Simulation summary

At the transition-state theory on HSE06-D3(BJ)//r2SCAN+rVV10 level, the reaction SiH4(g) → SiH3* + H* (dissociative adsorption; SiH3 goes to the In atom and H to the N atom) at two top atoms that face each other across a trough (bare In and bare N) on clean InN(10-10) (1.61 nm² cell) (remark: r2SCAN+rVV10 missed its lab check on barriers; a lower path may exist) shows a log10 of the reaction rate per free site in s⁻¹ from the gas at 1 Torr and 400 °C of 4.2, a log10 of the reaction rate per free site in s⁻¹ from the gas at 1 Torr and 550 °C of 4.1, a log10 of the reaction rate per free site in s⁻¹ from the gas at 1 Torr and 700 °C of 4.0, a log10[k(400 °C)/s⁻¹], starting from the adsorbed state of 9.7, a log10[k(550 °C)/s⁻¹], starting from the adsorbed state of 10.2 and a log10[k(700 °C)/s⁻¹], starting from the adsorbed state of 10.6. According to transition-state theory on RPBE//r2SCAN+rVV10, the etch step (*Ge)2SiCl2 + Cl2(g) → (*Ge)SiCl3 + *GeCl (Cl2 breaking the Si-Ge back bond; once the site has reacted with 1 Cl2) on Si0.5Ge0.5(100)-(2×1), with one Cl on each dimer atom (at the Si that starts bonded to Cl at 2.03, Cl at 2.09, Ge at 2.37 and Ge at 2.43 Å, whose 2.43 Å bond breaks, 1.22 nm² cell) (remark: r2SCAN+rVV10 missed its lab check on barriers; a lower path may exist; includes the strain of a crowded layer; one random arrangement of the alloy) has a log10 of the reaction rate per free site in s⁻¹ from the gas phase at 1 Torr and 25 °C of -17.7, a log10 of the reaction rate per free site in s⁻¹ from the gas phase at 1 Torr and 250 °C of -9.1 and a log10 of the reaction rate per free site in s⁻¹ from the gas phase at 1 Torr and 600 °C of -4.4. According to transition-state theory on rev-vdW-DF2//r2SCAN+rVV10, the etch step (*Ge)GeH2Cl + H2O(g) → *GeH + GeH2Cl(OH)(g) (H2O breaking the last Ge-Ge back bond) on Ge(111) surface with each topmost Ge atom bonded to one H atom (1.25 nm² cell) (remark: r2SCAN+rVV10 missed its lab check on barriers) has a log10 of the reaction rate per free site in s⁻¹ from the gas phase at 1 Torr and 25 °C of -20.1, a log10 of the reaction rate per free site in s⁻¹ from the gas phase at 1 Torr and 250 °C of -10.7, a log10 of the reaction rate per free site in s⁻¹ from the gas phase at 1 Torr and 600 °C of -5.6, a log base 10 of the per-second reaction rate constant of the adsorbed species at 25 °C of -14.1 and a log base 10 of the per-second reaction rate constant of the adsorbed species at 250 °C of -3.6. According to transition-state theory on RPBE//r2SCAN+rVV10, the etch step (*Si)2(*SiI)SiI + H2O(g) → (*Si)2SiI(OH) + *SiHI (H2O breaking the Si-Si dimer bond) on Si(100)-(2×1), with one I on each dimer atom (1.18 nm² cell) (remark: r2SCAN+rVV10 missed its lab check on barriers; a higher saddle may lie on the way; a lower path may exist; includes the strain of a crowded layer) has a log10 of the reaction rate per free site in s⁻¹ from the gas phase at 1 Torr and 25 °C of -43.9, a log10 of the reaction rate per free site in s⁻¹ from the gas phase at 1 Torr and 250 °C of -24.1 and a log10 of the reaction rate per free site in s⁻¹ from the gas phase at 1 Torr and 600 °C of -13.3.